compound, space group, case, method, remark, result
amorphous In-Ga-Zn-O (In:Ga:Zn = 2:1:3), -, "O atom (bonded to 1 In and 2 Ga; 3.97 Å from the defect) at interstitial H (charge -1; as a hydroxyl; nearest metals Zn at 2.3 Å, Zn at 2.3 Å, Zn at 2.5 Å, Zn at 2.6 Å and Zn at 2.8 Å)", HSE06 on r2SCAN geometries, "such values missed their lab check; a learned potential made the glass; metals trap two of the electrons, and in HSE06 such forms are almost never as stable as charge +1; includes a lasting rearrangement of the glass", NQCC C_Q for ¹⁷O 4.51 MHz
aqueous oxidation of the Ge-Ge bond of GeH3-GeH3 (a cluster model of germanium) by H2O2 with HF, -, "one-step oxidation mechanism, with 3 additional explicit waters, etchant as a preformed complex at 1 M", r2SCAN-D4/SMD//B3LYP-D4, "this method missed its lab check; the change with temperature is unreliable; B3LYP-D4 and ωB97M-V disagree, so the saddle may be misplaced; ωB97M-V's barriers for Ge and SiGe are far above those from measured etch rates", base-10 logarithm of the per-bond Eyring rate in s⁻¹ at 80 °C and a pre-associated etchant concentration of 1 mol L⁻¹ -4.1
"freestanding ZrO2 membrane with (101) faces and 7 cation layers, derived from the polar oIII polymorph (Pca2_1)", -, "polar along c, both faces bare", r2SCAN+rVV10, not checked against measurements; it may have no barrier to the lower form; only metastable, electron potential energy in vacuum outside the positive polar surface minus that outside the negative one -1.80 eV
"α-quartz SiO2(0001) with 9.7 geminal silanols per nm², after 6.3 exchanges per nm² of OH for Cl", -, "one impact of a neutral 25 eV Ar atom, incident along the normal, aimed at a point 0.1 Å from the highest Si atom, on a line that passes 1.97 Å from Cl 2.7 Å above the top and 1.32 Å from H 1.7 Å above the top, slab at 0 K", r2SCAN molecular dynamics, "not checked against measurements; one trajectory, not a mean", exit angle of the HCl (loose before the impact) ejected from the front (from the normal) 75 degrees; Ar reflection angle (from the surface normal) 27 deg; scattering angle θ of reflected argon (from the direction of incidence) 153 deg
anion-doped polar o-HfO2 with 3.12% of the anion sites occupied by N and 1.56% of the O sites vacant as charge compensation, -, "(111) film at 0% biaxial strain, Hf32O61N2 cell, lowest unconstrained path found for polarization reversal in 32 formula units", HSE06 on r2SCAN+rVV10 geometries, not checked against measurements, ferroelectric switching barrier 60.3 meV per formula unit
gas-phase protolysis TaH3Cp2 + N2H4 → TaH2(NH2NH)Cp2 + H2, -, -, transition-state theory with Eckart tunneling on ωB97M-V//ωB97X-D3(BJ), "this method missed its lab check on rates; part of the path wasn't followed, so the barrier may be higher", "log10 k at 100 °C (high-pressure limit, k in cm³ molecule⁻¹ s⁻¹) -41.8; log10 k at 200 °C (high-pressure limit, k in cm³ molecule⁻¹ s⁻¹) -36.0; log10 k at 300 °C (high-pressure limit, k in cm³ molecule⁻¹ s⁻¹) -32.2; log10 k at 400 °C (high-pressure limit, k in cm³ molecule⁻¹ s⁻¹) -29.4"
CdTe, No. 216, "sodium interstitial at the Cd-core 30-degree Shockley partial, Burgers vector 1/6⟨112⟩, line along ⟨110⟩, glide plane (111), core structure: glide set, unreconstructed, one defect per 18.5 Å of line", r²SCAN, "not checked against measurements; includes the potential of a charged line, which depends on the cell", "charge transition level ε(+1/-1) at the dislocation core, relative to the bulk VBM 0.86 eV"
reaction Ni(tmeda)(C2H4)Cl* → Ni(tmeda)Cl* + C2H4* on Ni(111), -, tmeda: tetramethylethylenediamine, r2SCAN+rVV10//rev-vdW-DF2, this method puts whole depositions too far uphill, "reaction energy E_rxn, non-interacting separate adsorbates -0.65 eV"
gas-phase dissociative ionization e⁻ + Co(vtms)(CO)(NO) → Co(vtms)(NO) + CO⁺ + 2 e⁻, -, vtms: vinyltrimethylsilane, ωB97M-V//ωB97X-D3(BJ), not checked against measurements; spin-contaminated, thermodynamic threshold energy at 0 K 15.33 eV
reaction SiH3CH3* → SiH2CH3* + H* on Ni-terminated δ-Ni2Si(100) (axes b < a < c) precovered with 7.6 CH3 per nm², -, 1.05 nm² of surface per periodic cell, RPBE//rev-vdW-DF2, "the layer rearranges into a higher form than its reference, and a lower one may exist; the search may have missed a lower arrangement of the layer; getting through the layer probably has a higher barrier", transition-state energy relative to the gas-phase reactant 1.71 eV
α-Al2O3, R-3c, "B on O's site, in the growth that favours it most, with chemical potentials relative to the elements of -0.09 eV for B and -5.51 eV for O", r2SCAN with HSE06 band edges, not checked against measurements, ΔE_f(q = +3) with the Fermi energy at the VBM -6.78 eV
"vacancy-compensated Sr-doped Pca2₁ Hf0.5Zr0.5O2, Sr on 3.12% of cation sites and vacancies on 1.56% of O sites", -, "(111)-oriented film at -3% epitaxial strain, biaxial, one Zr16Hf15SrO63 special quasirandom structure, uniform switching through the Pbcm phase, oxygen ions passing through the cation planes", LDA, not checked against measurements, ferroelectric switching barrier 115.2 meV per formula unit; E_reversed − E_initial (dopants fixed in place) -2.1 meV per formula unit; switched charge density along c divided by two (P_s) 62.6 μC/cm2
"hydroxylated monoclinic HfO2(-111), with 2.3 terminal OH and 2.3 bridging OH per nm²", -, "ordered monolayer of the silanetriol C8H20O3Si (O-H* + R-Si(OH)3 → O-Si(OH)2R* + H2O, R = octyl)", BEEF-vdW on rev-vdW-DF2 geometries, "not checked against measurements; the silanes aren't cross-linked; a small difference, which magnifies errors; at one density or more, protons moved, so the layer isn't quite the equation's product; at one density or more, includes a rearrangement of the surface", grafting energy per additional molecule between grafting densities of 2.29 and 4.58 nm⁻² (negative = favourable) -0.4 eV
interstitial O near the interface of monoclinic ZrO2(001) on amorphous SiO2, -, "3.6 Å into the monoclinic ZrO2 from interface 1, bonded to 1 O + 3 Zr at charge +2, bonded to 3 Zr at charge -2", HSE06, one site in one model; its depth differs with its charge, "total spin magnetic moment (q = +2) 0.00 Bohr magnetons; shortest interatomic distance from the O atom to a bonded neighbor, O, charge state +2 1.442 Å; IAO partial charge on O (charge state +2) -0.40 e"
"initially bare NbN(100) after substitution of 7.7 N per nm², each by 3 F", -, "reaction N(surface) + 3 HF(g) → 3 F(surface) + NH3(g), simulation cell with a 0.78 nm² cross-section parallel to the surface", rev-vdW-DF2//r2SCAN+rVV10, "not checked against measurements; a rebuilt layer, which a real surface needn't reach; r2SCAN+rVV10's magnetism here may be an artefact; the slab may be too thin", "mean energy change of the reaction on going from zero to this coverage -2.56 eV; avg. reaction energy, initial coverage 5.2 nm⁻², final coverage as stated -2.42 eV"
clean Rh(111), -, "band of the C-C stretch of CH3 bonded to C (one mode per cell) at the reacting site before the step Et* + H* → C2H6 (earlier: C2H6 dissociates at a bond to H), cell covering 1.0 square nanometres", PBEsol, not checked against measurements, "infrared intensity I_⊥ (per cell, field perpendicular to the surface plane) 0.2 km/mol"
atomic H adsorbed on Ir(211) precovered with 1.6 hfac per nm², -, "1.82 nm² cell, hfac: hexafluoroacetylacetonate", rev-vdW-DF2, -, minimum adsorbate–surface H–Ir distance 1.80 Å
wurtzite-structure GaN containing 8.33 at.% magnesium and 8.33 at.% tin relative to total cations, -, "cell relaxed to zero stress, single Ga40Mg4Sn4N48 SQS, all units switched together via the layered hexagonal phase", r2SCAN+rVV10, -, V/N_cation at the transition state 22.80 Å3; c/a ratio at the saddle point 1.397; computed E_g (at the transition state) 1.4 eV
alpha-GaN, -, "Ir dopant on a Ga site, most stable configuration of each charge state", r²SCAN, not checked against measurements, "min eig(P_ij), elastic dipole tensor, q = +1, E_F − E_VBM = 0 (positive for expansion) -0.1 eV; intermediate principal double-force moment of the defect (elastic dipole, positive = expansive), charge +1, Fermi level at the top of the valence band 5.0 eV; P_1 in the +1 charge state for E_F = E_v (elastic dipole principal values ordered P_1 ≥ P_2 ≥ P_3, positive for dilatation of the crystal) 11.3 eV"
solid aluminum acetylacetonate (Al(acac)3), -, "crystalline molecular solid, P21/c symmetry, primitive-cell Z = 12", rev-vdW-DF2, -, mass per unit volume 1.360 g cm⁻³; unique-axis lattice constant 7.400 Å
SiHBr adsorbed on Si-terminated HfSi(210) (axes b < c < a), -, -, optB88-vdW//rev-vdW-DF2, the same calculation in rev-vdW-DF2 missed its lab check, "formation energy taking SiH4(g), HBr(g) and H2(g) as reference states -1.88 eV"
"aluminum and titanium co-doped monoclinic Hf0.5Zr0.5O2 (P21/c) on 6.25% and 3.12% of cation sites respectively, with 1.56% of O sites vacant for charge compensation", -, "0 GPa, Zr15Hf14Al2TiO63 quasirandom supercell, single configuration", r2SCAN+rVV10, not checked against measurements, "energy difference from the polar Pca2_1 phase, E − E(Pca2_1) -29.3 meV per formula unit"
S on O's site near the interface of amorphous HfO2 on monolayer MoS2, -, "0.9 Å into the amorphous HfO2 from interface 2, at a site bonded to 3 Hf", HISS, one site in one model; a nearby site is lower; a lower state of another sort isn't counted; includes a wider rearrangement of the stack; not converged with the cell's size; an unsure charge correction; the same calculation in HSE06 missed its lab check, energy separation from the monolayer MoS2 VBM up to the (+6/+2) transition level 1.59 eV
"Ti substituting for Si at the coincidence NiSi2–α-quartz interface (Si-terminated NiSi2(111), O-terminated SiO2(0001))", -, "substitutional solute on the Si sublattice at 3.5 Å from the interfacial plane, 0.88 nm² per solute, 7:4 supercell matching, rotation 19.1°, in-plane strain in SiO2 of 2.4% and 2.4%", r²SCAN, "not checked against measurements; an idealized interface, with no sites tried inside the SiO2; the partner has distorted", impurity segregation energy with respect to a substitutional lattice site in bulk NiSi2 (negative if bound) -0.03 eV
TS for the abstraction Nb(CH3O)5 + NH2 → Nb(CH3O)4(HCHO) + NH3 in the gas phase, -, S = 1/2 pathway, ωB97X-D3(BJ), -, magnitude of the imaginary vibrational frequency 875 1/cm; additional inter-reactant Nb–N bond distance 2.35 Å; Mayer bond order of the additional Nb–N bond between the two reactants 0.37; Hirshfeld charge of the first reactant fragment -0.09 e; fragment spin population of reactant 1 0.38
4H-SiC, P63mc, "B on C's site next to interstitial F, 4H polytype, charge +2, on the C site with 4 Si at 1.89 Å, atom: F with 1 B at 1.41 Å and 1 Si at 1.85 Å, part of the defect", r2SCAN ΔSCF, "such values missed their lab check, which had only other elements", "F 1s binding energy minus that of fluorine substituting for carbon in charge state +1 1.62 eV; F 1s BE shift due to initial-state effects, relative to the F-on-C defect at q = +1 1.61 eV; final-state contribution to the F 1s core-level shift relative to F on the C site in charge state +1 0.01 eV"
"Mo/o-ZrO2/Mo stack in short circuit ((001)-oriented Pca2_1 film, (110)-oriented metal)", -, "8 cation planes thick, bcc Mo strained to fit the film, abrupt single-domain model, polarization counted from cubic fluorite, with 1/2 O removed and 1/2 N added for each outermost cation at its top interface, at the top electrode", LDA on r2SCAN+rVV10 geometries, the same calculation in r2SCAN+rVV10 missed its lab check; includes any change in the interface's bonding, electron barrier with polarization pointing away from the electrode minus that with it pointing toward the electrode 0.54 eV
unpassivated GaSb(110) surface, -, "etch step (*Br)(*SbH)GaBr2 → the surface without it + GaBr3(g) (GaBr3 leaving; once the site has reacted with 3 HBr), simulation cell with a 1.58 nm² cross-section parallel to the surface", r2SCAN+rVV10, not checked against measurements; no saddle was found, reaction barrier 1.47 eV
gas-phase ligand-exchange reaction InH(CH3)2 + SiH4 → InH2(CH3) + SiH3CH3, -, -, ωB97M-V//ωB97X-D3(BJ), -, Eckart tunneling coefficient of the highest-lying transition state at 100 °C 1.1; Eckart tunneling coefficient of the highest-lying transition state at 200 °C 1.1; Eckart tunneling coefficient of the highest-lying transition state at 300 °C 1.1; Eckart tunneling coefficient of the highest-lying transition state at 400 °C 1
amorphous In2O3, -, "In atom (bonded to 5 O; 3.53 Å from the defect) at an O vacancy holding two H (charge +2; as one H on metal and a hydroxyl; the missing O was bonded to 4 In; nearest metals In at 2.1 Å, In at 2.1 Å, In at 2.4 Å, In at 2.6 Å and In at 3.5 Å)", r²SCAN, "such values missed their lab check, which had only other elements; a learned potential made the glass", ¹¹⁵In C_Q 241 MHz; EFG asymmetry parameter η 0.40
zinc-blende SiGe, F-43m, "Ga on Si's site next to Ga on Si's site, an ordered alloy, charge -1, spin 1/2, about C2v symmetry, nucleus: Si with 4 Ge at 2.40 Å, 6.05 Å from the atom with the most spin, mean of 2 alike", r2SCAN on HSE06 geometries, the cell is far too small for this state, atomic spin population (Voronoi partitioning) 0.021 electrons
gaseous IrCp(cod), -, "name: (1,5-cyclooctadiene)(cyclopentadienyl)iridium", G0W0@ωB97X-D3(BJ)//ωB97X-D3(BJ), not checked against measurements, "binding energy of occupied level 19, counted from the highest, with levels of like energy grouped 17.7 eV; binding energy of occupied level 20, counted from the highest, with levels of like energy grouped 18.1 eV; binding energy of occupied level 21, counted from the highest, with levels of like energy grouped 19.1 eV; binding energy of occupied level 22, counted from the highest, with levels of like energy grouped 20.9 eV; binding energy of occupied level 23, counted from the highest, with levels of like energy grouped 21.6 eV; binding energy of occupied level 24, counted from the highest, with levels of like energy grouped 22.7 eV"